With PBEsol, we obtain for InGa3PSb3 in #1 (remark: doubtful: it relaxed to a cell whose proportions differ from the given one's by over 8%) a lowest Γ-point phonon frequency excluding acoustic modes (imaginary reported as negative) of 35.78 cm⁻¹.
Calculations on Sc3PdGe3 in #12 with MACE-MPA-0 (machine-learned potential) yield a lowest Γ-point phonon frequency excluding acoustic modes (imaginary reported as negative) of 60.29 cm⁻¹.
Calculations on K2CdGeSe4 in I-4 with PET-OMat-S (machine-learned potential) yield a lowest Γ-point phonon frequency excluding acoustic modes (imaginary reported as negative) of 35.00 cm⁻¹.
Calculations on ScTeSe4 in #12 with rVV10 yield a lowest Γ-point phonon frequency excluding acoustic modes (imaginary reported as negative) of 57.98 cm⁻¹.
Calculations on LaIr2GeSi in I4mm with PBEsol yield a lowest Γ-point phonon frequency excluding acoustic modes (imaginary reported as negative) of 109.7 cm⁻¹.
Calculations on MgSc2Zn in Fm-3m with PET-OMAD-S (machine-learned potential) yield a lowest Γ-point phonon frequency excluding acoustic modes (imaginary reported as negative) of 127.7 cm⁻¹.
With PET-OMat-S (machine-learned potential), we obtain for Sr2InSn in #225 a lowest Γ-point phonon frequency excluding acoustic modes (imaginary reported as negative) of 75.47 cm⁻¹.
Calculations on PdNiZnIn in #216 with MACE-MPA-0 (machine-learned potential) yield a lowest Γ-point phonon frequency excluding acoustic modes (imaginary reported as negative) of 119.4 cm⁻¹.
Calculations on Ru3Co2Ni2 in #166 with MACE-MPA-0 (machine-learned potential) yield a lowest Γ-point phonon frequency excluding acoustic modes (imaginary reported as negative) of 64.84 cm⁻¹.
With PET-OMat-S (machine-learned potential), we obtain for Y3Au2Ga in #123 a lowest Γ-point phonon frequency excluding acoustic modes (imaginary reported as negative) of 45.96 cm⁻¹.
Calculations on InBi2Te4 in #166 with rVV10 yield a lowest Γ-point phonon frequency excluding acoustic modes (imaginary reported as negative) of 30.01 cm⁻¹.
With MACE-MPA-0 (machine-learned potential), we obtain for Cr2RhN in R3m a lowest Γ-point phonon frequency excluding acoustic modes (imaginary reported as negative) of 125.8 cm⁻¹.